* HgCdS2 (I-42d): r²SCAN+rVV10 ρ 6.19 g/cm3, ΔE vs. competing phases 26 meV per atom, energy of cohesion 2.54 eV/atom
* Hg3Zn3Se4S2 (P-421m): r²SCAN+rVV10 ρ 6.77 g/cm3, ΔE vs. competing phases 45 meV per atom, energy of cohesion 2.56 eV/atom
* sodium thallium strontium oxide (NaTlSr3O4) (R-3m, rhombohedral): r²SCAN+rVV10 ρ 5.89 g/cm3, ΔE vs. competing phases 21 meV per atom, energy of cohesion 4.67 eV/atom
* 4H-elemental silver (P63/mmc, hexagonal): r²SCAN+rVV10 ρ 10.57 g/cm3, ΔE vs. competing phases 3 meV per atom, energy of cohesion 3.17 eV/atom, electronic density of states at the Fermi level N(E_F) 0.26 per eV per atom [lab value: Ag (Fm-3m): cohesive energy 3 eV per atom (sublimation energy); Ag (phase not stated): density 10.5 g/cm³ (293 K, cubic)]
* technetium hydride (Tc3H) (P63/mmc, hexagonal): DFT-PBEsol ρ 11.16 g/cm3, ΔE vs. competing phases 18 meV per atom, electronic density of states at the Fermi level N(E_F) 0.66 per eV per atom
* GeSi2P3 (P4/m): DFT (r2SCAN) ρ 2.36 g/cm3, ΔE vs. competing phases 10 meV per atom, energy of cohesion 4.03 eV/atom
* titanium cobalt boride (Ti3Co20B6) (Fm-3m, cubic): DFT (r2SCAN) ρ 8.04 g/cm3, ΔE vs. competing phases 78 meV per atom, energy of cohesion 5.27 eV/atom, electronic density of states at the Fermi level N(E_F) 0.57 per eV per atom
* Ti2Mn2GeAs (Pmc21): DFT (r2SCAN) ρ 6.54 g/cm3, ΔE vs. competing phases 16 meV per atom, energy of cohesion 4.42 eV/atom, electronic density of states at the Fermi level N(E_F) 0.47 per eV per atom